L12 titanium trialuminide by optB86b-vdW => lowest Γ-point phonon frequency excluding acoustic modes (imaginary reported as negative) 254.9 cm-1